Simulation summary

| Compound | Symmetry | Case | Method | Strain normal to the (0001) plane [%] |
|---|---|---|---|---|
| HfN3Zr2 | P-6m2, no. 187 | +0.5% biaxial strain in the (0001) plane | PBEsol | -0.226 |